DFT results

crystal, system, theory, remark, "interfacial O–Ru contact density (O in the film, Ru in the electrode) [per nm²]", d_min(O_film–Ru_electrode) [Å], mean separation of film O and electrode Ru atoms in contact across the interface [Å], "interfacial Zr–Ru contact density (Zr in the film, Ru in the electrode) [per nm²]", d_min(Zr_film–Ru_electrode) [Å], mean separation of film Zr and electrode Ru atoms in contact across the interface [Å]
Pca2_1 Hf0.5Zr0.5O2(001) ferroelectric capacitor with RuAl(110) top and bottom electrodes in short circuit, "8 cation planes thick, ordered alloy, CsCl-type RuAl strained to fit the film, abrupt single-domain model, polarization counted from cubic fluorite, with 1/2 O added and 1/2 H added for each outermost cation at its top interface, polarized toward the top interface, at the interface that the polarization points toward", r²SCAN+rVV10, not checked against measurements, 8.8, 2.11, 2.26, 7.6, 2.84, 3.25